Computed values

AlCrTaC [P6̄m2, No. 187], neutral V(Cr), simulation box of 32 atoms by PBEsol → mean outward shift of the defect site's first shell of neighbours -0.012 Å, largest shift of a host atom 0.074 Å
Pt₅Ta, thin (110)-oriented layer, approx. thickness: 14 Å, orientation: {311} (parent cubic basis), substitution: Ni for outermost Pt by HSE06 → density of states within about 0.2 eV of the Fermi level 0.444 states/eV per atom
InLiF₃, thin (001)-oriented layer, about 13 Å thick, orientation given in the ordered crystal's axes, with gallium in place of the outermost indium by r2SCAN → density of states within about 0.2 eV of the Fermi level 0.343 states/eV per atom
MoZrN₂ [Pnma, No. 62] by r²SCAN+SOC → density of states within about 0.4 eV of the Fermi level 0.295 states/eV per atom
ZnBaO₂ [Pna2₁, No. 33], (100) surface plane, film thickness 9.5 Å by LDA (remark: doubtful: it includes the strain energy of another functional's geometry) → surface energy 0.57 J/m²
InZn₂AgTe₄ [I4̄2m, No. 121], Cu(Zn), site fraction 1/8 by PBEsol → substitution energy 0.90 eV
Ga₂Ca₂O₅ [Ima2, No. 46], Pb(Ca), site fraction 1/8 by HSE06 → theoretical widest gap near the Fermi level 3.734 eV, theoretical gap between filled and empty levels 3.734 eV
Fe3Ni [R-3m] by PET-OMat-S (machine-learned potential) → volume 11.5 Å³ per atom
LiK₂Sb [Cmcm, No. 63], neutral V(Li), 32-atom supercell, elemental reference states by optPBE-vdW (remark: doubtful: it includes the strain energy of another functional's geometry) → defect formation energy 1.39 eV
Ga₂V₃ [P4/mbm, No. 127], (100) surface plane, film thickness 13.0 Å by PBEsol → surface energy 2.61 J/m²
Ta₃Se₄ [P6₃/m, No. 176] by PBEsol → elastic constant C33 193.3 GPa, elastic constant C44 72.23 GPa, Poisson's ratio (Hill average) 0.258, longitudinal speed of sound in a polycrystal 4.064 km/s, transverse speed of sound in a polycrystal 2.322 km/s, elastic Debye temperature 278.1 K
Th₂N₂S [P3̄m1, No. 164], (112̄0) surface plane, film thickness 15.9 Å by PBEsol → ionization potential 3.60 eV
TiTl₂LiCl₆ [R3̄, No. 148] by r2SCAN (remark: doubtful: the run may have ended in a false, metastable or unconverged electronic or spin state) → density of states within about 0.2 eV of the Fermi level 0.501 states/eV per atom
HfCo₂Si₂ [I4/mmm, No. 139], Bi(Si), site fraction 1/10 by r²SCAN+SOC → density of states within about 0.4 eV of the Fermi level 0.547 states/eV per atom
In₇As₂Sb₅ [C2/m, No. 12] by r2SCAN → lattice constant a 7.252 Å, lattice constant b 4.187 Å, lattice constant c 24.72 Å
Hf3ZrSn2S4Se8 [Cm] by MACE-MPA-0+D3(BJ) (machine-learned potential) → energy of formation -1.11 eV per atom
PtIr₃ [C2/m, No. 12], Pd(Pt), site fraction 1/9 by PBEsol → density of states within about 0.4 eV of the Fermi level 1.077 states/eV per atom
Al₂ZnNi₃ [P4/mmm, No. 123] by LDA (remark: doubtful: it includes the strain energy of another functional's geometry) → energy of formation -0.55 eV per atom
PtRu₅ [P6̄m2, No. 187], (112̄0) surface plane, film thickness 5.4 Å by PBEsol → work function 4.68 eV
RuLa₃Te [C2/m, No. 12] by r2SCAN (remark: doubtful: the cell's symmetry or starting geometry may have kept it from a lower structure) → lattice constant a 12.49 Å, lattice constant b 4.417 Å, lattice constant c 11.47 Å
Sn₂Au₂Ba [P4/nmm, No. 129], (100) surface plane, film thickness 7.1 Å by vdW-DF3-opt2 (remark: doubtful) → density of states within about 0.2 eV of the Fermi level 0.741 states/eV per atom
TaNb2CN2 [P3m1], neutral Nb-on-Ta antisite (site 2 of 2), 48-atom cell by HSE03 → density of states within about 0.4 eV of the Fermi level 0.263 states/eV per atom
HfWO4 [I41md] by HSE06 (remark: doubtful: it includes the strain energy of another functional's geometry) → energy of formation -2.55 eV per atom
CaAg2In [Fm-3m], (110) surface, 4.9 Å film by r2SCAN → density of states within about 0.2 eV of the Fermi level 0.487 states/eV per atom
Zn₄Pt₅Zr [P4/mmm, No. 123], neutral V(Pt) (site 2 of 3), 40-atom supercell, elemental reference states by r²SCAN+rVV10+SOC (remark: doubtful: it includes the strain energy of another functional's geometry) → defect formation energy 2.45 eV
Sr3MnN3 [Cmcm], neutral Sr vacancy (site 2 of 2), 28-atom cell, from the pure elements by PBEsol → defect formation energy 1.93 eV
Sn3Ge5C2 [Imm2], (100) surface, 7.7 Å film by r2SCAN → surface energy 0.72 J/m²
PtLaAs [P6₃/mmc, No. 194], Ag(Pt), site fraction 1/8 by HSE06 → density of states within about 0.4 eV of the Fermi level 0.376 states/eV per atom
Al₈Si [I4/mmm, No. 139] by r2SCAN → volume 15.6 Å³ per atom
ordered Ti₂Ge₀.₅Si₀.₅ [P4/mcc, No. 124] by MACE-MPA-0 (machine-learned potential) → energy of formation -0.61 eV per atom
In₄AgSbSe₈ [R3m, No. 160], neutral V(Se) (next to 1 Ag and 3 In), simulation box of 28 atoms by N12 → density of states within about 0.4 eV of the Fermi level 0.209 states/eV per atom
NaGeBiTe3 [P3m1], neutral Ge interstitial, 24-atom cell, from the pure elements by HSE06 (remark: doubtful: it includes the strain energy of another functional's geometry) → defect formation energy 2.80 eV